Simulation summary

1. (101) surface of α-cristobalite SiO2 with a single-silanol density of 4.9 nm⁻², Fe atom (in FeHS; bonded to S, and to 2 O of the surface) of the adsorbed product of the step O-Fe(C5H5)* + H2S → O-Fe(SH)* + CpH (earlier: FeCp2 binds at O-H and loses Cp as CpH), coverage 0.61 × 10¹⁴ cm⁻²: r2SCAN ΔSCF on r2SCAN+rVV10 geometries (remark: not checked against measurements; the product may have lower forms; less sure, as electrons probably drifted into a level that the hole pulls down; about the mean of a spin-split line; functionals disagree widely; less sure for a transition metal in a compound) core-level Fe 2p3/2 binding-energy shift (relative to Fe bonded to 10 C in gaseous FeCp2) 2.41 eV, final-state (screening) part of the Fe 2p3/2 shift (relative to Fe bonded to 10 C in gaseous FeCp2) 0.30 eV